Simulation summary

According to r2SCAN+rVV10, perovskite SrZrO3 with 1 Zn for Zr and 1 O vacancy in 8 formula units (lowest arrangement found, stress-free, space group P1) (remark: not checked against measurements) has a maximum displacement of oxygen atoms from their ideal sites of 0.51 Å.